According to PET-OMat-S (machine-learned potential), NbPd2 (space group #71) ((001)-plane biaxial strain: +2.4%) has a volume of 16 Å³/atom.